Computed values

When AlIn₇Zn₈P₈S₈ (R3m, no. 160) is calculated with B3LYP, the magnetic moment is 0.0 μB/atom.

When RuMgO₄ (P2₁/c, no. 14) is calculated with r2SCAN, the magnetic moment is 0.0 μB/atom.

We ran r2SCAN on Pt3Ga (P4/mbm) and found that its magnetic moment is 0.0 μB/atom.

We ran r2SCAN on Al₅Mn₂Hf (I4/mmm, no. 139) and found that its magnetic moment is 0.7 μB/atom.

We ran r2SCAN on Dy2CdTe4 (Fd-3m) (remark: 4f moments left out) and found that its magnetic moment is 0.0 μB/atom.

When SnLi₂N₂ (P3̄m1, no. 164) is calculated with r2SCAN, the magnetic moment is 0.0 μB/atom.

We ran r2SCAN on GaMg₆Li (Amm2, no. 38) and found that its magnetic moment is 0.0 μB/atom.

When SrMg7Zn8Si16As32 (I-4) is calculated with r²SCANh, the magnetic moment is 0.0 μB/atom.

We ran r2SCAN on Al₂Co₅Mn (P4/mmm, no. 123) and found that its magnetic moment is 1.2 μB/atom.

We ran r2SCAN on BaMoAs₂O₈ (C2/m, no. 12) and found that its magnetic moment is 0.0 μB/atom.

We ran r²SCAN+rVV10 on Zn₃Rb₂S₄ (Ibam, no. 72) and found that its magnetic moment is 0.0 μB/atom.

When InZr₃S (Cmcm, no. 63) is calculated with r2SCAN, the magnetic moment is 0.0 μB/atom.